First-principles data

Task: estimate the DFT (r2SCAN) result for Zn2HgS2Te (space group I-4m2, No. 119) (at 3 GPa).
Answer: volume per atom 23.5 A^3/atom

Task: estimate the HSEsol result for NpGa3 (space group P4/mmm) (+1.5% uniaxial strain along [110]) (remark: not the ground state).
Answer: net magnetization 0.00 μB per atom

Task: estimate the PET-MAD-S 1.6 (machine-learned potential) result for famatinite (Cu3SbS4) (+1.6% uniaxial strain along [110]).
Answer: strain energy per atom 1.173 meV atom⁻¹ and σ_uniaxial (tensile > 0) 1.227 GPa

Q: What does SevenNet-0 (machine-learned potential) give for LaY2O4 (space group Cmcm, No. 63)?
A: The formation energy per atom is -3.26 eV atom⁻¹.

Task: estimate the PET-OMat-S (machine-learned potential) result for In2TiF6 (space group C2/m, No. 12) (remark: without LO-TO splitting).
Answer: highest optical phonon frequency at Γ 559 1/cm

Q: What does DFT (LDA) give for FeNi4Zn2Sn (space group P4/mmm, No. 123) (on the lattice of FeIr4Zn2Sn)?
A: The mean density of states in a window of roughly ±0.2 eV centred on E_F is 0.867 states/eV per atom, the spin polarization near the Fermi level is -39.37 %, the max. atomic spin moment m_s is 2.911 μB, the MAE (positive for easy axis) is 0.035 meV atom⁻¹, the volumetric magnetocrystalline anisotropy K_mc (positive for easy axis, negative for easy plane) is 0.410 MJ/m³ and the orbital magnetic moment of the most magnetic element is 0.092 μB.

Q: What does MGGAC give for TiSn3SSe7 (space group Pm) (-0.8% biaxial strain in the (001) plane)?
A: The photon energy at which the absorption coefficient reaches 10 μm⁻¹ is 1.345 eV, the optical reflectivity at a wavelength of 589 nm is 27.88 %, the RI at 589 nm is 3.059, the k at 589 nm is 0.699, the RI at 193 nm is 2.271 and the k at 193 nm is 2.182.

Q: What does DFT (r2SCAN) give for MnCdS2 (space group P-4m2) (remark: not the ground state)?
A: The max. atomic spin moment m_s is 4.453 μB.